First-principles data

the gas-phase ion-pair formation e⁻ + AlCl2(NMe3) → AlCl2⁻ + NMe3⁺ + e⁻ | CCSD(T)//ωB97X-D3(BJ) (remark: not checked against measurements) | reaction threshold energy from thermochemistry at 0 K: 6.95 eV
gas-phase dissociative ionization e⁻ + BCl(OMe) → BCl⁺ + OCH3 + 2 e⁻ | PBE0-D3(BJ)//ωB97X-D3(BJ) (remark: not checked against measurements) | reaction threshold energy from thermochemistry at 0 K: 13.97 eV